First-principles data

| formula | system | theory | remark | result |
|---|---|---|---|---|
| amorphous SiO2 with 4.1 Si-CH3 per nm² | one impact of a neutral 25 eV Ar atom, incident along the normal, aimed at a point 0.1 Å from the middle of the widest gap between the top atoms, on a line that passes 1.83 Å from O 1.7 Å below the top and 1.53 Å from O 2.5 Å below the top, slab at 0 K, depths below the host's highest atom, negative above it | r2SCAN molecular dynamics | one trajectory, not a mean; a learned potential made the glass | r(projectile–nearest atom) at t = 1.2 fs 3.34 angstrom; r(projectile–nearest atom) at t = 7.1 fs 2.93 angstrom; r(projectile–nearest atom) at t = 13 fs 2.62 angstrom; r(projectile–nearest atom) at t = 19 fs 2.39 angstrom; r(projectile–nearest atom) at t = 25.2 fs 2.11 angstrom; r(projectile–nearest atom) at t = 31.7 fs 2.02 angstrom |
| Si0.5Ge0.5(100)-(2×1), with one Cl on each dimer atom | one impact of a neutral 35 eV Ar atom, incident along the normal, aimed at a point 0.1 Å from the highest Si atom, on a line that passes 0.64 Å from Cl 1.9 Å above the top and 0.10 Å from Si at the top, slab at 0 K, depths below the host's highest atom, negative above it | r2SCAN molecular dynamics | one trajectory, not a mean | r(projectile–nearest atom) at t = 35 fs 2.70 angstrom; r(projectile–nearest atom) at t = 45.8 fs 2.23 angstrom; r(projectile–nearest atom) at t = 113.7 fs 2.82 angstrom; r(projectile–nearest atom) at t = 233.3 fs 3.29 angstrom; r(projectile–nearest atom) at t = 329.3 fs 2.78 angstrom; r(projectile–nearest atom) at t = 395.3 fs 3.96 angstrom |
| WSe2 in the monolayer limit | one impact of a neutral 25 eV Ar atom, incidence angle 0°, b = 0.51 Å from the topmost Se and b = 1.48 Å from W 1.7 Å below the top, T_slab = 0 K, depth below the uppermost host atom, negative above | r2SCAN molecular dynamics | one trajectory, not a mean | r(projectile–nearest atom) at t = 1.2 fs 3.85 angstrom; r(projectile–nearest atom) at t = 7.1 fs 3.21 angstrom; r(projectile–nearest atom) at t = 13 fs 2.58 angstrom; r(projectile–nearest atom) at t = 19.3 fs 1.97 angstrom; r(projectile–nearest atom) at t = 27.1 fs 1.60 angstrom; r(projectile–nearest atom) at t = 28.8 fs 1.64 angstrom |
| bare Si(100), with buckled dimers (p(2×2)) | one impact of a neutral 25 eV Kr atom, incident along the normal, on a line that passes 1.79 Å from Si at the top and 0.84 Å from Si 1.4 Å below the top, slab at 0 K, depths below the host's highest atom, negative above it | r2SCAN molecular dynamics | one trajectory, not a mean | r(projectile–nearest atom) at t = 50.7 fs 2.00 angstrom; r(projectile–nearest atom) at t = 57.9 fs 2.05 angstrom; r(projectile–nearest atom) at t = 125.9 fs 2.57 angstrom; r(projectile–nearest atom) at t = 251.9 fs 3.03 angstrom; r(projectile–nearest atom) at t = 347.9 fs 3.24 angstrom; r(projectile–nearest atom) at t = 419.9 fs 4.24 angstrom |
| uncovered (-111) face of HfO2 in the monoclinic phase | one impact of a neutral 25 eV Br atom, normal incidence, impact parameters 0.80 Å to O (1.2 Å deep) and 1.59 Å to Hf (1.2 Å deep), slab at 0 K, depth measured from the topmost host atom, positive inward | r2SCAN molecular dynamics | one trajectory, not a mean | r(projectile–nearest atom) at t = 1.2 fs 3.87 angstrom; r(projectile–nearest atom) at t = 9.2 fs 3.38 angstrom; r(projectile–nearest atom) at t = 17.3 fs 2.93 angstrom; r(projectile–nearest atom) at t = 25.3 fs 2.54 angstrom; r(projectile–nearest atom) at t = 33.5 fs 2.04 angstrom; r(projectile–nearest atom) at t = 43.7 fs 1.77 angstrom |
| β-Si3N4(0001) with 6.0 NH2 and 6.0 NH per nm² | one impact of a neutral 50 eV Ar atom, incident along the normal, on a line that passes 1.55 Å from H 0.1 Å above the top and 0.40 Å from H 0.8 Å below the top, slab at 0 K, depths below the host's highest atom, negative above it | r2SCAN molecular dynamics | one trajectory, not a mean | r(projectile–nearest atom) at t = 0.8 fs 2.99 angstrom; r(projectile–nearest atom) at t = 5 fs 2.46 angstrom; r(projectile–nearest atom) at t = 9.2 fs 2.02 angstrom; r(projectile–nearest atom) at t = 13.4 fs 1.67 angstrom; r(projectile–nearest atom) at t = 17.7 fs 1.49 angstrom; r(projectile–nearest atom) at t = 20.3 fs 1.55 angstrom |